tetragonal BaCdBiF (P4/nmm, no. 129), (100) surface plane, 4.6 Å film | DFT-HSE06 | electron affinity 2.8 eV
hexagonal TaMo3C2N2 (P-6m2, no. 187), (11-20) surface plane, 4.3 Å film | r²SCAN+SOC | work function 4.1 eV
Li2PdTeO6 (R3), neutral Pd vacancy, 40-atom cell, from the pure elements | DFT-HSE06 (remark: doubtful: it includes the strain energy of another functional's geometry) | formation energy 9.7 eV
triclinic Be2H3BO5 (P1, no. 1) | DFT (LDA) | computed smallest direct gap 5.704 eV
rhombohedral LaPd2Ga (R-3m, no. 166), (11-20) surface plane, 4.4 Å film | DFT-HSE06 | computed band gap 0.0 eV
orthorhombic Mg6CdZnO8 (Cmmm, no. 65), copper replacing magnesium (Cu_Mg) (site 2 of 2), 1 in 12 | mBEEF | net spin moment of the cell 1 μB | largest spin moment on one atom 0.668 μB
LiSrP (P63/mmc), (11-20) surface, 6.5 Å film | DFT-PBEsol | ionization energy 3.4 eV
monoclinic LiSr2SiO4F (P2_1/m, no. 11), sodium replacing lithium (Na_Li), 1 in 4 | PET-OMat-S (machine-learned potential) | substitution energy 0.8 eV
Hf4ZrS8Te2, neutral sulfur vacancy (V_S) (site 2 of 4) in a sheet, 30-atom cell | HSEsol+SOC | electron affinity 4.6 eV
tetragonal CaLa4Te5 (I4/m, no. 87), neutral nitrogen interstitial (N_i), 30-atom cell | DFT-HSE06 | density of states within about 0.4 eV of the Fermi level 0.405 states/eV per atom
V2Cr2Al5 (Immm) | DFT-PBEsol | volume 14 Å³ per atom
orthorhombic WTe2 (Pmn2_1, no. 31) | DFT-HSE06 | density of states within about 0.4 eV of the Fermi level 0.140 states/eV per atom
tetragonal BaZn3Ga4 (P4/mmm, no. 123), cadmium replacing gallium (Cd_Ga), 1 in 16 | DFT-r2SCAN | density of states within about 0.4 eV of the Fermi level 0.374 states/eV per atom
orthorhombic GaAl2As3 (Pmn2_1, no. 31), (100) surface plane, 8.0 Å film | HISS | computed band gap 2.0 eV
rhombohedral CsSrBr3 (R-3, no. 148), (11-20) surface plane, 8.1 Å film | sX-LDA | ionization energy 7.3 eV
monoclinic Hg2PCl2 (C2/m, no. 12), silver replacing mercury (Ag_Hg) (next to 1 Cl and 1 P), 1 in 12 | DFT-r2SCAN | net spin moment of the cell 1 μB | largest spin moment on one atom 0.282 μB
monoclinic Ba2SrCaTe4 (P2/m, no. 10) | DFT-HSE06 | formation energy -2.0 eV per atom
Zn6Se5Te (P31m), neutral Zn vacancy (site 2 of 3), 36-atom cell | mTASK (remark: doubtful) | net spin moment of the cell 0.206 μB | largest spin moment on one atom 0.045 μB
tetragonal Pb3Sn2SeTe4 (I4/mmm, no. 139), (110) surface plane, 6.3 Å film | DFT-PBEsol | electron affinity 3.6 eV
tetragonal Ca4Mg (P-42_1c, no. 114) | MEAM (force field) (remark: without LO-TO splitting) | highest zone-center phonon 221 cm⁻¹
tetragonal LaRh4Sn6 (I-42m, no. 121), (001) surface plane, 14.4 Å film | DFT-PBEsol | surface energy 1.1 J/m²
orthorhombic Ca2BN2Cl (Pnma, no. 62), (001) surface plane, 9.0 Å film | optB88-vdW | ionization energy 3.0 eV
V3Cr5 (Im-3m), neutral Cr vacancy (next to 2 Cr and 6 V), 32-atom cell | HLE17 | density of states within about 0.4 eV of the Fermi level 0.963 states/eV per atom
triclinic TaMo4Se10 (P1, no. 1) | GFN1-xTB (tight binding) | density of states within about 0.4 eV of the Fermi level 0.619 states/eV per atom
Hf3S4Se2 (P31m), sheet, 4 layers | HSE06+D3 | cleavage energy 0.3 J/m²
monoclinic Sb8Te3 (C2/m, no. 12), neutral antimony vacancy (V_Sb) (site 2 of 4), 33-atom cell | rVV10 | density of states within about 0.4 eV of the Fermi level 0.325 states/eV per atom
orthorhombic ZrInSb2 (Amm2, no. 38), (010) surface plane, 5.9 Å film | DFT-HSE06 (remark: doubtful) | density of states within about 0.2 eV of the Fermi level 0.437 states/eV per atom
tetragonal RuIr5 (P4/mmm, no. 123) | DFT-PBEsol | density of states within about 0.2 eV of the Fermi level 0.897 states/eV per atom
orthorhombic HgP2 (Pna2_1, no. 33) | HISS | electron effective mass 0.55 electron masses
monoclinic Ni2Cu (C2/c, no. 15), (010) surface plane, 8.6 Å film | DFT-HSE06 (remark: doubtful: the cells may be in different spin or electronic states, so their differences needn't come from the stated change) | magnetic moment 0.6 μB per atom
rhombohedral Ba2Pt (R-3m, no. 166), (11-20) surface plane, 13.5 Å film | DFT (LDA) | density of states within about 0.2 eV of the Fermi level 0.642 states/eV per atom
tetragonal K2NiO2 (I4/mmm, no. 139), (110) surface plane, 5.5 Å film | HISS | magnetic moment 0.4 μB per atom